{"formula": "anatase-phase TiO2 in which 1 Al and 1 Sb replace Ti atoms in a cell of 8 formula units", "case": "lowest-energy configuration found, relaxed to zero stress, space group P-42m, parent anatase axes with a ≤ b", "xc": "PBEsol on r2SCAN+rVV10 geometries", "remark": "not checked against measurements", "mean Born effective charge of Sb along a [e]": 4.38, "mean Born effective charge of Sb along b [e]": 4.38, "mean Born effective charge of Sb along c [e]": 5.81, "mean Born effective charge of O along a [e]": -2.88, "mean Born effective charge of O along b [e]": -2.88, "mean Born effective charge of O along c [e]": -2.55}